Calculated properties

crystal	symmetry	theory	density of states within about 0.4 eV of the Fermi energy [states/eV per atom]	arithmetic mean of the Voigt and Reuss shear moduli [GPa]	E_VRH [GPa]	Γ-point frequency of the computational cell's topmost phonon branch [cm⁻¹]	isotropic Poisson ratio (VRH)	polycrystalline longitudinal sound velocity [km s⁻¹]
Sn₂PdLa₅	I4/mmm	PBEsol	1.067	21.02	55.89	143.8	0.330	3.276